First-principles data

According to a dielectric-dependent hybrid + SOC, β-Al0.25In0.5Ga1.25O3/β-AlIn0.25Ga0.75O3 on β-Ga2O3(010) has an electron barrier from the first layer into the second of 0.963 eV, a calculated first layer's gap of 4.58 eV and a calculated second layer's gap of 5.73 eV.
According to a dielectric-dependent hybrid + SOC, the interface of β-Al0.25In0.25Ga1.5O3 with β-AlInxGa1−xO3 (x = 0.5) grown on β-AlIn0.5Ga0.5O3(−201) has an electron barrier from the first layer into the second of 0.262 eV, a calculated first layer's gap of 4.94 eV and a calculated second layer's gap of 5.14 eV.
According to HSE06 + SOC, the interface of Ge with GaAs1−xPx (x = 0.5) grown on GaAs(110) (remark: this method failed a lab check: barrier for electrons) has an electron barrier from the first layer into the second of 0.183 eV.
According to HSE06 + SOC, the interface of GaAs1−xSbx (x = 0.5) with InxAl1−xAs (x = 0.25) grown on In0.25Al0.75As(001) has an electron barrier from the first layer into the second of 0.192 eV, a hole barrier from the first layer into the second of 0.919 eV, a calculated first layer's gap of 0.817 eV and a calculated second layer's gap of 1.93 eV.
At the HSE06 + SOC level, the interface of In0.375Ga0.625As0.4375Sb0.5625 with In0.1875Al0.8125As0.25Sb0.75 grown on InAs(001) shows an electron barrier from the first layer into the second of 0.882 eV, a hole barrier from the first layer into the second of 0.256 eV, a calculated first layer's gap of 0.323 eV and a calculated second layer's gap of 1.46 eV.
According to HSE06 + SOC, the interface of In0.3125Ga0.6875As0.25Sb0.75 with In0.125Al0.875As0.1875Sb0.8125 grown on GaSb(001) has an electron barrier from the first layer into the second of 0.790 eV, a hole barrier from the first layer into the second of 0.383 eV, a calculated first layer's gap of 0.313 eV and a calculated second layer's gap of 1.49 eV.
At the HSE06 + SOC level, In0.5Al0.1875Ga0.3125As/GaAs0.875Sb0.125 on InP(001) shows an electron barrier from the first layer into the second of -0.00838 eV, a hole barrier from the first layer into the second of -0.353 eV, a calculated first layer's gap of 0.931 eV and a calculated second layer's gap of 0.569 eV.
At the HSE06 + SOC level, the interface of InAs1−xPx (x = 0.8125) with In0.875Al0.125As0.625P0.375 grown on InP(001) shows an electron barrier from the first layer into the second of -0.0351 eV, a hole barrier from the first layer into the second of -0.168 eV, a calculated first layer's gap of 1.17 eV and a calculated second layer's gap of 0.963 eV.